First-principles data

Compound  Space group  Case  Method  Remark  Result
Mo₃Co₃Pt₂ intermetallic  Pmm2, no. 25  -  AM05  -  theoretical band-gap energy 0.00 eV
C₇H₄Br₂Se  P2₁/m, no. 11  -  r2SCAN+D3(BJ)-ATM  doubtful  hole conductivity effective mass (directional harmonic mean) 3.095 m0
aluminum gallium phosphide Al₄GaP₅  I4̄, no. 82  same cell size and shape as Al₄GaAs₅  r²SCAN  -  mean distance to the closest neighbouring atom 2.456 angstrom; average distance from the P site to its 4 nearest neighbors 2.458 angstrom
rubidium scandium sulfide RbScS₂  P6₃/mmc, no. 194  same cell size and shape as CsScS₂  r2SCAN+D3(BJ)+SOC  -  hole conductivity effective mass (directional harmonic mean) 0.638 m0